Computed values

* Pd8ZnSb2 (space group Immm, no. 71): DFT (r2SCAN) ⟨q_Bader⟩(Pd) -0.23 e, ⟨q_Bader⟩(Zn) 0.53 e, ⟨q_Bader⟩(Sb) 0.66 e
* Ca3Mg2Cu2As4 (space group P-3m1, no. 164): DFT (r2SCAN) E_hull 10 meV per atom, E_coh 3.65 eV atom⁻¹, ρ 4.23 g/cc
* beta-osmium tetraphosphide: r2SCAN shifted to the HSE06 gap computed E_onset − Eg 0.30 eV, energy at which direct absorption first reaches 10 per micrometre 2.56 eV, direct absorption coefficient at 589 nm 0.00 per μm, ideal PCE at 0.5 μm absorber thickness (direct transitions only) 14.3 %
* Ba2Pd4In3Sn (space group P-4m2, no. 115): DFT (r2SCAN) number of 5p electrons per indium atom in filled states 2.1, occupied In 5p band center relative to the Fermi level -2.32 eV, number of 5s electrons per tin atom in filled states 1.5, occupied Sn 5s band center relative to the Fermi level -7.23 eV, number of 5p electrons per tin atom in filled states 2.9, occupied Sn 5p band center relative to the Fermi level -2.48 eV
* Rb3SbH2 (space group P-1, no. 2), 121Sb Mössbauer spectrum: r2SCAN+rVV10 Sb isomer shift relative to InSb 0.65 mm/s, quadrupolar coupling constant at the Sb nucleus -19.00 mm/s, electric field gradient Vzz at Sb 43.3 ×10²¹ V/m², asymmetry parameter of the electric field gradient at Sb 0.06
* PbZn2F6 (space group P-31m, no. 162): hybrid DFT (HSE06) computed band gap 5.68 eV
* poitevinite (CuSO4·H2O): r2SCAN+U antiferromagnetic ordering temperature 3.6 K, molecular-field ordering temperature 11 K, ΘCW -1.5 K, magnon energy bandwidth 6.8 meV, largest spin-wave velocity 1.1 km s⁻¹, lowest magnon velocity 0.30 km s⁻¹
* La2Ni3PdGa4 (space group P-4m2): DFT (r2SCAN) (ρλ)_max (worst transport axis) 29.0 ×10⁻¹⁶ Ω m²